Calculated properties

With r2SCAN+rVV10, we obtain for SrInBi4 (Cmcm) a L* of 87, an a* coordinate in CIELAB color space of 1, a b* (CIELAB color) of 1 and a metric chroma C*$_{ab}$ of 1.
Calculations on Sr$_{3}$Pd$_{3}$In (Cmcm) with r²SCAN yield a L* of 76, an a* coordinate in CIELAB color space of 1, a b* (CIELAB color) of 10 and a metric chroma C*$_{ab}$ of 10.
Calculations on Mg$_{2}$Pd$_{4}$BiSb (R$\bar{3}$m) with r²SCAN yield a L* of 76, an a* coordinate in CIELAB color space of 1, a b* (CIELAB color) of -2 and a metric chroma C*$_{ab}$ of 3.
Calculations on ordered In$_{0.75}$Ga$_{0.25}$ (Imm2) with r²SCAN yield a L* of 97, an a* coordinate in CIELAB color space of 0.00, a b* (CIELAB color) of 0.00 and a metric chroma C*$_{ab}$ of 0.00.
Calculations on TiWMn$_{2}$ (P4/mmm) with r²SCAN yield a L* of 84, an a* coordinate in CIELAB color space of -2, a b* (CIELAB color) of 1 and a metric chroma C*$_{ab}$ of 2.
With r²SCAN, we obtain for Pt$_{2}$Ag$_{5}$Au$_{5}$ (C2/m) a L* of 82, an a* coordinate in CIELAB color space of 1, a b* (CIELAB color) of 6 and a metric chroma C*$_{ab}$ of 6.
Calculations on CaRhZnGa$_{2}$ (I$\bar{4}$m2) with r²SCAN yield a L* of 80, an a* coordinate in CIELAB color space of -1, a b* (CIELAB color) of 14 and a metric chroma C*$_{ab}$ of 14.
With r²SCAN, we obtain for Ba$_{2}$Pd$_{4}$CuGa$_{3}$ (P$\bar{4}$m2) a L* of 80, an a* coordinate in CIELAB color space of 1, a b* (CIELAB color) of 12 and a metric chroma C*$_{ab}$ of 12.
Calculations on Sc$_{4}$Mg$_{5}$Ni$_{2}$ (P2/m) with r²SCAN yield a L* of 78, an a* coordinate in CIELAB color space of 1, a b* (CIELAB color) of 2 and a metric chroma C*$_{ab}$ of 2.
With r²SCAN, we obtain for TaSn (P2$_{1}$3) a L* of 74, an a* coordinate in CIELAB color space of 1, a b* (CIELAB color) of 3 and a metric chroma C*$_{ab}$ of 4.
Calculations on RhCuZnIn (F$\bar{4}$3m) with r²SCAN yield a L* of 76, an a* coordinate in CIELAB color space of -2, a b* (CIELAB color) of 21 and a metric chroma C*$_{ab}$ of 21.
With r²SCAN, we obtain for CuAu6Al (I4/mmm) a L* of 86, an a* coordinate in CIELAB color space of 6, a b* (CIELAB color) of 15 and a metric chroma C*$_{ab}$ of 16.
Calculations on MgRh$_{6}$Ir (Fm$\bar{3}$m) with r²SCAN yield a L* of 92, an a* coordinate in CIELAB color space of -1, a b* (CIELAB color) of 5 and a metric chroma C*$_{ab}$ of 5.
Calculations on Sr$_{4}$AgAu (P4/mmm) with r²SCAN yield a L* of 88, an a* coordinate in CIELAB color space of -4, a b* (CIELAB color) of 6 and a metric chroma C*$_{ab}$ of 7.
With r²SCAN, we obtain for Ca$_{3}$Zn$_{4}$Ga$_{2}$ (C2/m) a L* of 84, an a* coordinate in CIELAB color space of 1, a b* (CIELAB color) of 10 and a metric chroma C*$_{ab}$ of 10.
Calculations on Sc$_{2}$GeN (R$\bar{3}$m) with r²SCAN yield a L* of 78, an a* coordinate in CIELAB color space of -1, a b* (CIELAB color) of 1 and a metric chroma C*$_{ab}$ of 1.